How well do first-principles methods describe InS (Pnnm)?

Formation energy: expt.: -33 kcal/mol, or -0.716 eV/atom (formation enthalpy, 298 K); -140.6 kJ/mol, or -0.7286 eV/atom (formation enthalpy, 298 K); -138.1 kJ/mol, or -0.7157 eV/atom (formation enthalpy, 298.15 K); -133.9 kJ/mol, or -0.6939 eV/atom (formation enthalpy, 298 K) | calculated: HSE06 hybrid DFT -0.622 eV/atom; DFT (PBEsol) -0.533 eV/atom; r2SCAN+D4 -0.749 eV/atom; DFT (PBE) -0.516 eV/atom; RPA@r2SCAN -0.739 eV/atom; r2SCAN meta-GGA -0.702 eV/atom
Band gap: expt.: 2.07 eV (β, orthorhombic, indirect); 1.9 eV (orthorhombic) | calculated: N12 1.72 eV; HSE06 hybrid DFT 2.22 eV; DFT (PBEsol) 0.81 eV; r2SCAN meta-GGA 1.79 eV; mBJ 2.17 eV; RS-DDH 2.16 eV; DFT (PBE) 1.51 eV; BLYP 1.42 eV; DFT-LDA 1.35 eV; WC 1.42 eV; GW (G₀W₀@PBE) 2.29 eV; DD-RSH-CAM with spin-orbit coupling 2.40 eV; PBE0 2.91 eV; AK13 2.22 eV
Density: expt.: 5.18 g/cm³; 5.2 g/cm³ (orthorhombic, 298 K) | calculated: DFT (PBE) 4.671 g/cm³; HSE06 hybrid DFT 4.77 g/cm³; r2SCAN meta-GGA 4.908 g/cm³